Simulation summary

[r2SCAN+rVV10] IrMgBr6 in C2/m, monoclinic: volume per atom = 28.3 Å3/atom
[DFT (r2SCAN)] ordered Ba1.5Ca0.5ReN3 in P-3m1, trigonal: mean Bader atomic volume of barium = 26.8 Å³, mean Bader atomic volume of calcium = 12.1 Å³, mean Bader atomic volume of rhenium = 23.0 Å³, mean Bader atomic volume of nitrogen = 18.3 Å³
[r2SCAN+rVV10] Sr2ZnHfSe5 in Cmc21: convex hull distance ΔE_hull = 24 meV atom⁻¹, crystal binding energy relative to isolated atoms = 4.60 eV/atom, mass density = 5.92 g/cm3, DFT+SOC formation energy = -1.735 eV/atom
[DFT (r2SCAN)] Pt2La6C in P2_1/c, monoclinic: total magnetic moment per atom = 0.05 μB per atom
[DFT (r2SCAN)] Zn2AuMgY4 in R-3m, rhombohedral: elastic constant C11 = 110 GPa, elastic constant C12 = 46.7 GPa, elastic constant C13 = 36.4 GPa, elastic constant C33 = 123 GPa, elastic constant C44 = 29.2 GPa, elastic constant C14 = -8.6 GPa
[DFT (r2SCAN)] Ni6Nb2Ta5 in R-3m, rhombohedral: K0 = 226 GPa
[DFT (r2SCAN)] Rh4CaNaGe4 in P4/mmm, tetragonal: main component Vzz of the EFG tensor at Na = -0.77 ×10²¹ V/m², quadrupole asymmetry parameter for sodium = 0.00, magnitude of e²qQ/h at the Na site = 1.94 MHz, highest Na NQR frequency = 0.971 MHz, main component Vzz of the EFG tensor at Ca = -2.35 ×10²¹ V/m², quadrupole asymmetry parameter for calcium = 0.00
[DFT (r2SCAN)] tetragonal LiIO3: mh (∥ ab) = 3.3 m_0, hole effective mass along c = 13 m_0
[DFT (r2SCAN)] Mg2La3 in I4/mmm, tetragonal: total magnetic moment per atom = 0.00 μB per atom
[DFT (r2SCAN)] Sr2CuTiSe5 in Cmc21: ΔHf = -1.46 eV/atom
[r2SCAN+rVV10] AgTlRb2Br6 in P2_1/c, monoclinic: mean Bader atomic volume of rubidium = 28.9 Å³, mean Bader atomic volume of thallium = 20.1 Å³, mean Bader atomic volume of silver = 18.8 Å³, mean Bader atomic volume of bromine = 37.5 Å³
[DFT (r2SCAN)] IrRh2Mg in Cmmm, orthorhombic: ρλ along the worst axis = 8.35 ×10⁻¹⁶ Ω m²
[DFT (r2SCAN)] PtBaAsO6 in P312, trigonal: ħω_p = 0.45 eV, √⟨v_F²⟩ = 1.03 ×10⁵ m/s, λ × ρ0 = 272 ×10⁻¹⁶ Ω m², lowest Drude plasma frequency = 0.25 eV, largest principal plasma frequency = 0.52 eV, ρλ product along the best axis = 210 ×10⁻¹⁶ Ω m²
[hybrid DFT (HSE06)] C8H6CdClN3O3S in P2_1, monoclinic: computed smallest direct band-gap energy Eg,dir = 5.27 eV, computed SOC-corrected band gap = 5.26 eV
[DFT (r2SCAN)] Ni12CrTi3 in P4/mmm, tetragonal: mean Bader atomic volume of titanium = 8.8 Å³, mean Bader atomic volume of chromium = 9.9 Å³, mean Bader atomic volume of nickel = 12.1 Å³
[DFT (r2SCAN)] AlCuIrNi in F-43m, cubic: volume per atom = 12.3 Å3/atom
[hybrid DFT (HSE06)] Na7Al3O8 in P-1: computed energy gap = 4.51 eV
[DFT (r2SCAN)] Ni8La2Sb in Amm2, orthorhombic, Sb-121 Mossbauer data: Sb Mössbauer isomer shift with respect to InSb = 2.33 mm/s, nuclear quadrupole coupling constant of antimony = -0.51 mm/s, main component Vzz of the EFG tensor at Sb = 1.17 ×10²¹ V/m², quadrupole asymmetry parameter for antimony = 0.41
[DFT (r2SCAN)] LiFrF2 in C2/c, monoclinic: average partial charge on francium by Bader partitioning = 0.91 e, average partial charge on lithium by Bader partitioning = 0.90 e, average partial charge on fluorine by Bader partitioning = -0.91 e
[r2SCAN+U+rVV10] MnPbTl2Br6 in R-3, rhombohedral: computed smallest direct band-gap energy Eg,dir = 3.18 eV, computed SOC-corrected band gap = 2.71 eV
[r2SCAN+rVV10] PtBa2Se in R-3m, rhombohedral: B/G = 1.94, vl = 3.23 km/s, transverse sound velocity = 1.79 km/s, average speed of sound = 1.99 km/s, Debye temperature TD = 183 K, minimum lattice thermal conductivity κ_min = 0.36 W/mK
[r2SCAN+rVV10] Sr3InO in C2/c: absorptive part of the interband relative permittivity at 0.5 eV = 30, absorptive part of the interband relative permittivity at 0.75 eV = 25, absorptive part of the interband relative permittivity at 1 eV = 21, absorptive part of the interband relative permittivity at 1.25 eV = 13, absorptive part of the interband relative permittivity at 1.5 eV = 11, absorptive part of the interband relative permittivity at 2 eV = 7.5
[DFT (r2SCAN)] Ga3In3CuGe2 in P-62m, hexagonal: first-neighbor distance r(Cu–Ga) = 2.66 Å, first-neighbor distance r(Cu–In) = 2.74 Å, first-neighbor distance r(Ga–Ge) = 2.77 Å
[DFT (r2SCAN)] EuPd2S4O16 in C2/m, monoclinic: mean Bader atomic volume of europium = 15.8 Å³, mean Bader atomic volume of palladium = 17.9 Å³, mean Bader atomic volume of sulfur = 3.5 Å³, mean Bader atomic volume of oxygen = 14.8 Å³
[r2SCAN+rVV10] Rb2CdBr4 in P21/m: first-neighbor distance r(Cd–Br) = 2.58 Å, first-neighbor distance r(Rb–Br) = 3.40 Å
[DFT (r2SCAN)] PtTl2I4 in P4/mmm, tetragonal: band gap Eg neglecting spin-orbit coupling (r2SCAN) = 0.99 eV
[hybrid DFT (HSE06)] C4H6O2N2 in Pc, monoclinic: computed energy gap = 6.48 eV
[r2SCAN+rVV10 shifted to the HSE06 gap] GdCsTeSe in P6_3mc, hexagonal: long-wavelength limit of the optical refractive index n∞ = 2.42, ε_inf = 5.87, index of refraction at 589 nm = 2.70, static electronic birefringence = 0.104, birefringence at 589 nm = 0.243, photon energy at which the direct absorption coefficient reaches 1 μm⁻¹ = 2.50 eV
[DFT (r2SCAN)] V2Pd2O7 in C2/c, monoclinic: average partial charge on palladium by Bader partitioning = 1.08 e, average partial charge on vanadium by Bader partitioning = 2.26 e, average partial charge on oxygen by Bader partitioning = -0.95 e
[DFT (r2SCAN)] CoSnSb in F-43m: K0 = 105 GPa
[r2SCAN+rVV10] C28H28Br2N4O10Zn in P-1, triclinic: N 2p electron count per atom (filled states) = 3.6, mean energy of the filled nitrogen 2p states measured from the valence band edge = -5.53 eV, H 1s electron count per atom (filled states) = 0.6, mean energy of the filled hydrogen 1s states measured from the valence band edge = -6.63 eV, Zn 3d electron count per atom (filled states) = 10, mean energy of the filled zinc 3d states measured from the valence band edge = -4.61 eV
[DFT (r2SCAN)] TiVMnCo in P4mm: N(EF) = 0.77 per eV per atom